compound  system  functional  remark  Bader charge on the attacked W atom [e]  AIM charge on the departing oxygen atom [e]
amorphous WO$_3$ network  reaction W-O + H2O → W-OH + H-O of one molecule with one W-O bond, at one 1.69 Å bond picked as typical, with the attacked W bonded to 5 O, and the leaving O to 1 W, before the molecule comes  r²SCAN+rVV10  a learned potential made the glass; its cells are open ones, with large voids  2.98  -0.78